Computed values

rev-vdW-DF2 predicts that SiHI2 adsorbed on Si-terminated C54-TiSi2(111) precovered with 3.9 (Cp) per nm² (supercell area of 1.82 nm²) (remark: the layer rearranges into a higher form than its reference, and a lower one may exist; an adsorbed state may be short-lived; the layer has a lower arrangement that the search missed) has a shortest bond between an Si atom of the adsorbate and an Si atom of the surface of 2.41 Å, a longest intra-adsorbate I-Si bond length of 2.51 Å and a Si–H bond length in the adsorbate of 1.50 Å.
DFT-HSE06 predicts that a defect pair of a Ti atom occupying a Hf lattice site and an Al atom occupying a Si lattice site in tetragonal HfSiO$_{4}$ [I4$_{1}$/amd, tetragonal] (charge +2, spin 3/2, about C1 symmetry, nucleus: Hf with 8 O at 2.05 to 2.31 Å, 4.05 Å from the atom with the most spin) has an integrated spin magnetization in the atom's Voronoi volume of -0.014 electrons, a l = 0 projected spin population in the atom's PAW sphere of -0.001 electrons, an integrated p spin density inside the atomic PAW sphere of -0.001 electrons and an atomic d spin population ρ$_{d}$ (PAW sphere) of -0.013 electrons.